Calculated properties

[PBEsol] InBiO2(10-10) surface (space group #194), 11.6 Å slab: electron work function = 4.1 eV